DFT results

Calculations on Cu$_{3}$Na$_{3}$P$_{2}$S$_{4}$Se$_{4}$ [P1] with r²SCAN (remark: doubtful) yield a hole effective mass (harmonic mean over directions) of 1.052 m₀. With HISS, we obtain for an Au$_{3}$Pd$_{4}$Sn$_{2}$(010) slab [C2/m] (t$_{film}$ = 8.3 Å) (remark: doubtful: it includes the strain energy of another functional's geometry) a surface energy per unit area of 1.15 J m-2. With GGA-PBEsol, we obtain for IrSn$_{4}$ [P4/nbm] an enthalpy of formation of -0.24 eV per atom. Calculations on a two-dimensional structure of F$_{2}$MnS$_{6}$ [C2/m] (thickness of 2 layers) with rVV10 (remark: not the ground state) yield a maximum site-projected spin moment of 4.276 μB. With GAM, we obtain for a GaNi$_{2}$V(110) slab [P4/mmm] (t$_{film}$ = 3.7 Å) a vacuum work function of 4.20 eV. With DFT-LDA, we obtain for an ordered Sr$_{0.5}$Ca$_{0.5}$Si$_{2}$(11$\bar{2}$0) slab [P$\bar{3}$m1] (t$_{film}$ = 7.8 Å) a theoretical energy gap of 0.00 eV. With HSE, we obtain for neutral antisite P on the S sublattice (P$_{S}$) in a sheet of PSYZn (supercell of 32 atoms) a theoretical width of the largest electronic gap close to E$_{F}$ of 0.817 eV, a theoretical highest occupied to lowest unoccupied eigenvalue gap of 0.694 eV and a net magnetic moment of the simulation cell (spin only) of 1 μB. Calculations on Hf3AlC [Cmcm] with r²SCAN yield a volume of 17.3 Å³ per atom.